3C-silicon carbide [No. 216], niobium replacing silicon, q = +1, defect density 1×10²⁰ cm⁻³, without phonon-carrier scattering by PBEsol (partly with r2SCAN force constants) + T-matrix and Boltzmann transport (remark: the same calculation in r2SCAN missed its lab check on dopants that give free carriers; the defect's scattering is probably a little low; may not be converged in the phonon mesh; from a small supercell, whose images affect the defect strongly) -> reduction of the lattice thermal conductivity at 300 K 60 %, added thermal resistivity at 300 K 3.1 m K/kW